Simulation summary

Within LAK on r²SCAN geometries, an In atom (bonded to 7 O; to 6 O without the defect; 3.08 Å from the defect) at interstitial H (charge -1; as a hydroxyl; nearest metals In at 2.4 Å, Zn at 2.5 Å, Ga at 2.6 Å, Zn at 2.9 Å and In at 3.0 Å) in InGaZnO₄ in the amorphous phase (remark: such values missed their lab check, which had only other elements; a learned potential made the glass; the structure isn't a minimum in HSE06; it may ionize in a larger cell; metals trap two of the electrons, and in HSE06 such forms are almost never as stable as charge +1; the sign means little, as η is near 1) is found to have a ¹¹⁵In C_Q of 295 MHz.